Simulation summary

## reaction cyclo[C(CHCH)CCCHCH]* → cyclo[C(CH)CCCHCH]* + CH* on Si-terminated NiSi2(111)
harmonic transition-state theory on rev-vdW-DF2 results
remark: this method missed its lab check on barriers; the surface itself rearranges
log₁₀ of the forward rate constant k$_{f}$ (s⁻¹) at 200 °C: -6.1
log₁₀ of the forward rate constant k$_{f}$ (s⁻¹) at 300 °C: -2.9
log₁₀ of the forward rate constant k$_{f}$ (s⁻¹) at 400 °C: -0.7
log10 of the reverse rate coefficient in s⁻¹ per surface site at 300 °C, for unit coverages of the reacting species: 9.2